Computed values

Crystal & Space group & Functional & Remark & Total magnetic moment per atom [μ_B/atom] \\
\hline
MnRhGe & Ima2 & GGA-PBE & - & 1.3 \\
AsTeCl & P63mc & vdW-DF-cx & - & 0.0 \\
Ni$_{2}$BeF$_{6}$ & P4$_{2}$/mnm, tetragonal & r²SCAN & - & 0.0 \\
Fe$_{4}$Ba$_{4}$O$_{11}$ & Amm2, orthorhombic & r²SCAN & - & 0.0 \\
ThTl$_{3}$F$_{7}$ & Cmcm, orthorhombic & r2SCAN+rVV10 & - & 0.0 \\
CuNiBO$_{3}$F & Pna2$_{1}$, orthorhombic & r2SCAN+U & the magnetic order is undecided & 0.1 \\
WTaB$_{2}$ & Pnma, orthorhombic & GGA-PBE & - & 0.0 \\
LuHO & F$\bar{4}$3m, cubic & r2SCAN+rVV10 & - & 0.0 \\
CoGeTe & P2$_{1}$/c, monoclinic & GGA-PBE & - & 0.0 \\
Hf2TiO6 & P21/c & GGA-PBE & - & 0.0 \\
VNa$_{2}$KO$_{4}$ & Cmcm, orthorhombic & r²SCAN & - & 0.0 \\
Fe$_{3}$B & P6$_{3}$22, hexagonal & r²SCAN & - & 1.9 \\
LiEuSb & P63/mmc & r2SCAN+rVV10 & - & 2.3 \\
BeCaCO$_{2}$F$_{4}$ & C2, monoclinic & r²SCAN & - & 0.0 \\
CdLiKS$_{2}$ & P2/m, monoclinic & r2SCAN+rVV10 & - & 0.0 \\
ZrRu6P4 & P-6m2 & r²SCAN & - & 0.0 \\